Formula  Symmetry  Functional  Hole mass (harmonic mean over directions) [m_e]
CdLi4P2  R-3m, #166  r2SCAN  0.648